compound, symmetry, case, functional, remark, result
Nb adatom on a freestanding 2H-WSe2 monolayer, -, -, rev-vdW-DF2, -, most stable charge with Fermi level in mid gap 0.00 e
decomposition of surface-bound COH to surface-bound CO and H on Si-terminated ZrSi2(021) (c < a < b), -, -, harmonic transition-state theory on rev-vdW-DF2, this method missed its lab check on barriers, "log10 of the forward rate constant in s⁻¹ (200 °C) 8.7; log10 of the forward rate constant in s⁻¹ (300 °C) 9.4; log10 of the forward rate constant in s⁻¹ (400 °C) 9.8; log10 of the backward rate constant in s⁻¹ (300 °C, per site at unit coverages) 0.8"
reactant complex of the gas-phase silylation Cu(P(CH3)3)(acac) + Si2H6 → Cu(P(CH3)3)(SiH3) + SiH3OC(CH3)(CHC(CH3)(O)), -, singlet; acac: acetylacetonate, r²SCAN-D4//ωB97X-D3(BJ), not checked against measurements, enthalpy at 298 K relative to the separated reactants -25.7 kJ/mol
MoO2Br2* + Si* → MoO2Br* + SiBr* on Mo(321) (5.4 Si/nm² precoverage), -, 1.11 nm² cell, optB88-vdW//rev-vdW-DF2, the same calculation in rev-vdW-DF2 missed its lab check on clean surfaces' barriers; it may split as it lands, activation barrier from the separately adsorbed reactants 0.71 eV
amorphous In-Zn oxide (In:Zn = 2:1), -, "O atom (bonded to 3 In; 3.30 Å from the defect) at an O vacancy holding one H (charge -1; as H on metal; the missing O was bonded to 3 In; nearest metals In at 1.8 Å, In at 2.1 Å, In at 2.7 Å, In at 3.5 Å and In at 3.6 Å)", HSE06 on r²SCAN geometries, "such values missed their lab check; a learned potential made the glass; it may ionize in a larger cell; metals trap two of the electrons, and in HSE06 such forms are almost never as stable as charge +1", quadrupole coupling C_Q of ¹⁷O 6.18 MHz
wurtzite gallium nitride, -, "Fe interstitial (Fe_i), charge +2, 4 unpaired electrons, no free-carrier scattering, 1e20 defects/cm³, averaged over directions", PBEsol (partly with r²SCAN force constants) + T-matrix and Boltzmann transport, the same calculation in r2SCAN missed its lab check on dopants that give free carriers; the defect's scattering is probably a little low; leaves out scattering by the defect's spin or reorientation, reduction of the lattice thermal conductivity at 300 K 60 %; added thermal resistivity at 300 K 6.7 m K/kW
Si(100)-(2×1) passivated with one F per dimer atom (two per dimer), -, "etch step Cl(g) → Cl (on its neighbour Si), with none of the surface's bonds parted (the first reaction of Cl• near the Si-Si back bond of (*Si)2SiF2; once the site has reacted with 1 F2), 1.18 nm² cell", HSE06-D3(BJ)//r²SCAN+rVV10, this method missed its lab check on barriers; a barrierless path may exist; a lower path may exist; another bond may react more easily; its electronic state is in doubt; semilocal DFT tends to lower or remove radicals' barriers; the etchant has already bound at the start; the path was followed in a higher electronic state; the saddle may be that of another motion, activation barrier (from the start of the path) 0.43 eV
a-In-Zn-O (cation ratio In:Zn = 1:5), -, "Zn atom (bonded to 4 O; 3.69 Å from the defect) (the higher in coupling of 2 such) at an O vacancy holding one H (charge -1; as H on metal; the missing O was bonded to 2 In and 2 Zn; nearest metals Zn at 1.8 Å, Zn at 2.0 Å, In at 2.3 Å, In at 2.7 Å and Zn at 3.4 Å)", HSE06 on r²SCAN geometries, "such values missed their lab check; a learned potential made the glass; it may ionize in a larger cell; metals trap two of the electrons, and in HSE06 such forms are almost never as stable as charge +1", quadrupole coupling C_Q of ⁶⁷Zn 24.7 MHz
β-Si3N4(10-10) with 4.5 NH2 and 4.5 NH per nm², -, "band of the rock of CH3 bonded to Si (mixed with the antisymmetric Si-C stretch of CH3 bonded to Si; motion of the slab's own bonds; the 3rd highest in wavenumber of 3 such; 2 modes per cell) at the reacting site after the step N-H* + SiMe3(NMe2) → N-SiMe3* + HNMe2, 1.3 nm² cell", rev-vdW-DF2, "such values missed their lab check in r2SCAN+rVV10; the product may have lower forms; less sure, as it couples to atoms that were held", harmonic wavenumber (intensity-weighted mean) 653 cm-1
amorphous InGaZnO_x (In/Ga/Zn molar ratio 2/3/1), -, "O atom (bonded to 2 In and 1 Ga; 2.55 Å from the defect) at interstitial H (charge -1; as H on metal; nearest metals Ga at 1.9 Å, Ga at 2.0 Å, In at 2.0 Å, Zn at 2.6 Å and In at 3.3 Å)", LAK on r²SCAN geometries, such values missed their lab check; a learned potential made the glass; usually not the lowest form at this charge, quadrupole coupling C_Q of ¹⁷O 3.55 MHz
product complex of the vapor-phase ligand redistribution MoO2Br2 + In(CH3)3 → MoO2(CH3)Br + In(CH3)2Br, -, singlet, PW6B95-D3(BJ)//ωB97X-D3(BJ), not checked against measurements, enthalpy at 298 K relative to the separated reactants -116.3 kJ/mol
Ta→Al substitution (Ta in place of Al) at the Σ3 (111)[1-10] symmetric tilt GB in CsCl-structure IrAl, -, one solute atom per 0.62 nm², PBEsol, not checked against measurements; the fracture surfaces are metastable, Rice-Wang change in the work of separation per solute atom (negative if embrittling) (solute left where the cleavage finds it) 1.49 eV
*CH3CNCH → *CH2CNCH + *H on the Co/Si-terminated CoSi2(110) facet, -, -, r²SCAN+rVV10//rev-vdW-DF2, the same calculation in rev-vdW-DF2 missed its lab check, activation barrier from the adsorbed reactant 0.66 eV
Ge dangling bond (backed by three Ge) with added OH near the HfO2/Ge(001) interface, -, "0.4 Å into the Ge from interface 1, the upper (001) face of Ge against HfO2", HISS, one site in one model; shallow levels aren't counted; a lower structure may be missing; the passivant also bonds to other atoms; includes a wider rearrangement of the stack, stable charge across the gap of Ge 0.00 e
amorphous Al2O3 with 7.2 OH groups/nm², -, "C atom (in a molecule with no bond to the surface; bonded to H, 2 C and Pt; one of 4 alike) of intact adsorbed Pt(MeCp)Me3, coverage 0.90 per nm²", HSE06 ΔSCF on r²SCAN+rVV10 geometries, "not checked against measurements; one small patch, and a learned potential made the glass; the surface is metastable, as it has a lower form", "core-level C 1s binding-energy shift (relative to C bonded to H, 2 C and Pt in gaseous Pt(MeCp)Me3, a mean over 4 such atoms) -0.79 eV"
2H-aluminum nitride, -, "Ga–vacancy defect pair (Ga_Al–Vac_N), charge 0, spin 1/2, about C1 symmetry, nucleus: Ga with 3 N at 1.97 to 2.00 Å, part of the defect and with the most spin", r²SCAN on HSE06 geometries, the isotropic part lacks core polarization; in a test radical the isotropic part was over 25% off the all-electron value, isotropic ⁶⁹Ga hyperfine coupling a 2045 MHz; axial ⁶⁹Ga hyperfine coupling b (A∥ = a + 2b) 56.6 MHz
rhombohedral LaAlO3, R-3c, "Ga migration by the interstitial mechanism, path: the lowest for long-range travel, charge +1", PBEsol, not checked against measurements, migration barrier 1.08 eV
a-In-Zn-O (cation ratio In:Zn = 5:1), -, "O atom (bonded to 4 In; 3.25 Å from the defect) at interstitial H (charge -1; as H on metal; nearest metals In at 1.7 Å, In at 1.8 Å, In at 2.7 Å, Zn at 3.4 Å and Zn at 3.6 Å)", r2SCAN, "not checked against measurements; a learned potential made the glass; usually not the lowest form at this charge; without the cell's charged background, about 0.2 eV higher per unit of positive charge; with the core hole its sign may differ", initial-state O 1s binding-energy shift (relative to its element's mean in the defect-free film) 0.21 eV; initial-state O 1s binding-energy shift (relative to the same atom without the defect) -0.08 eV
HiPr-amd adsorbed on Al-terminated NiAl(100), -, "HiPr-amd: N,N'-diisopropylacetamidine", detailed balance with unit sticking on optB88-vdW//rev-vdW-DF2, the same calculation in rev-vdW-DF2 missed its lab check on binding energies, log10 of the desorption rate constant in s⁻¹ (200 °C) -9.5; log10 of the desorption rate constant in s⁻¹ (300 °C) -4.2; log10 of the desorption rate constant in s⁻¹ (400 °C) -0.5
niobium, Im-3m, "F interstitial (F_i), most stable site, F next to 6 Nb, F taken from F2 gas", PBEsol on rescaled r²SCAN geometries, not checked against measurements, solution energy (without zero-point energy) -1.72 eV; solution energy (with zero-point energy from r2SCAN) -1.69 eV
amorphous InGaZnO_x (In/Ga/Zn molar ratio 2/1/3), -, "O atom (neighbours Zn at 1.96 Å (which has 4 O), In at 2.07 Å (5 O), In at 2.16 Å (5 O), In at 2.37 Å (6 O)), defect-free, quenched sample 6, 1 eV broadening, energy scale calibrated to ZnO's measured peak", r²SCAN with a full core hole, not checked against measurements; a learned potential made the glass, peak cross-section of the O K-edge absorption (1st of 4 peaks) 0.83 Mb; peak cross-section of the O K-edge absorption (2nd of 4 peaks) 0.70 Mb; peak cross-section of the O K-edge absorption (3rd of 4 peaks) 0.85 Mb; peak cross-section of the O K-edge absorption (4th of 4 peaks) 0.38 Mb
Rh(cyclo[CCH2CH2CHCHCH2CH2CH])(ads) on rhodium (100), -, -, optB88-vdW//rev-vdW-DF2, the same calculation in rev-vdW-DF2 missed its lab check, "formation energy (against Rh(s), CH4(g) and H2(g)) 6.66 eV"
heteroepitaxial Si0.5Ge0.5 on Si(001) constrained to the substrate's in-plane lattice constant, -, Ge atom (bonded to 1 Si at 2.41 Å and 2 Ge at 2.46 to 2.52 Å; 2.1 Å from the defect's centre; 6.2 Å into the Si0.5Ge0.5 from the interface) at a Si vacancy (charge -1; spin moment 1 μB; 4.9 Å into the Si0.5Ge0.5 from the interface) in a stack, PBEsol ΔSCF on HSE06 geometries, atoms' shifts narrowly missed their lab check; one small model of the interface, initial-state part of the Ge 2p shift (relative to the same atom without the defect) -0.47 eV; final-state (screening) part of the Ge 2p shift (relative to the same atom without the defect) -0.19 eV
pristine Ir(111), -, "band of the antisymmetric deformation of CH3 bonded to O (2 modes per cell) at the reacting site before the step OMe* + H* → MeOH (earlier: MeOH dissociates at a bond to H), 1.0 nm² cell", r²SCAN+rVV10, not checked against measurements, "infrared intensity (per cell, field normal to the surface) 1.6 km/mol"
3C-gallium phosphide, -, "Re incorporated on the Ga sublattice (Re_Ga), net spin 1 μB at charge +1 and 0 μB at charge 0", HISS, such values missed their lab check, vertical emission energy if radiative (electron capture at charge +1) 1.90 eV; vertical photoionization energy (electron release from charge 0) 2.11 eV; vertical emission energy if radiative (hole capture at charge 0) 0.43 eV; vertical photoionization energy (hole release from charge +1) 0.64 eV
amorphous In-Ga-Zn oxide (In:Ga:Zn = 1:3:6), -, "O atom (bonded to 4 Zn; 3.20 Å from the defect) at interstitial H (charge +1; as a hydroxyl; nearest metals Zn at 2.3 Å, Zn at 2.4 Å, Zn at 2.8 Å, Zn at 2.9 Å and In at 2.9 Å)", LAK on r²SCAN geometries, such values missed their lab check; a learned potential made the glass, quadrupole coupling C_Q of ¹⁷O -0.94 MHz
monoclinic HfO2, P21/c, "N on O's site next to interstitial Cu, charge +1, spin 1/2, on the O site with 3 Hf at a mean 2.08 Å, about C1 symmetry, nucleus: Hf with 6 O at 2.03 to 2.31 Å and 1 N at 2.09 Å, 3.19 Å from the atom with the most spin", DD-PBE0 on HSE06 geometries, hardly checked against measurements for such a metal; the isotropic part lacks core polarization, isotropic ¹⁷⁷Hf hyperfine coupling a -5.28 MHz; axial ¹⁷⁷Hf hyperfine coupling b (A∥ = a + 2b) 0.32 MHz
α-cristobalite SiO2(101) with 4.9 Q³ silanols/nm², -, "O atom (in C4H11HfO2; bonded to C and Hf; one of 2 alike) of the adsorbed product of the step O-Hf(OEt)3* → O-HfH(OEt)2* + MeCH=O (earlier: Hf(OEt)4 monomer binds at O-H and loses OEt as EtOH), coverage 0.61 per nm²", PBEsol ΔSCF on r²SCAN+rVV10 geometries, "its lab check passed, but had no case like this; the product may have lower forms", "core-level O 1s binding energy (from the vacuum level of the adsorbate-free surface, calibrated to one measured line) 536.97 eV; core-level O 1s binding-energy shift (relative to the substrate's own line) -0.97 eV"
"Pb-doped 4H-SiC (P6₃mc, 1.56% of Si sites substituted, 7.6×10²⁰ cm⁻³)", -, "periodic array of neutral dopants, site beside 4 C (hexagonal), at the undoped r2SCAN lattice, site symmetry 3m, no spin-orbit coupling", LAK on r²SCAN geometries, "not checked against measurements; another form is close in energy, and other methods may prefer it", shift on doping of the lowest level into which the valence band edge splits -0.342 eV; spectral weight of the lowest level into which the valence band edge splits 10 %; shift on doping of the second-lowest level into which the valence band edge splits 0.041 eV; spectral weight of the second-lowest level into which the valence band edge splits 87 %
"H3PO4/H3O⁺-driven Si-O bond-breaking step of Si(OH)2-O within the strained SiO2 model ring Si(OH)2O(SiH2O), in water", -, "3 further explicit waters, etchant at 1 mol/L, its parts already together, associative path", LC-ωPBE-D3(BJ)/SMD//B3LYP-D4, this method missed its lab check, "Gibbs energy barrier at 25 °C (largest rise from the reactants or any minimum reached first) 34.3 kJ/mol; log10 of the Eyring rate per bond in s⁻¹ (25 °C, 1 mol/L of preassociated etchant) 6.8"
an N vacancy near the interface of Al2SiO5 on GaN(0001), -, "1.5 Å into the GaN from interface 1, the Ga face, (0001), of GaN against Al2SiO5, at a site bonded to 4 Ga", HSE06, one site in one model; the defect moves or rebonds away from this site; this method missed its lab check, effective correlation energy U (charge 0) -0.68 eV
"O vacancy near the interface of a ZrO2 and SiO2 bilayer on Si(001), ZrO2 outermost", -, "1.8 Å into the amorphous ZrO2 from interface 3, the second interface of SiO2 with ZrO2, at a site bonded to 3 Zr, Fermi level at the VBM of Si, against O2 molecules", HISS, one site in one model; not checked against measurements, formation energy (charge +1) 5.43 eV; formation energy (charge 0) 6.88 eV